Calculated properties

With vdW-DF-cx, we obtain for GeSi3TaV3 (space group No. 6) (remark: doubtful: the cells may differ in a second way, such as a distortion that only some of them made, so their differences needn't come from the stated change) a DOS within ~0.2 eV of EF of 0.552 states/eV per atom. With revTPSS, we obtain for Ge3MoSi3W2 (space group No. 107) (+1% biaxial strain in the (001) plane) (remark: doubtful: the average over energy may be far from the value at the Fermi level itself, and can even change the other way) a DOS within ~0.2 eV of EF of 0.140 states/eV per atom.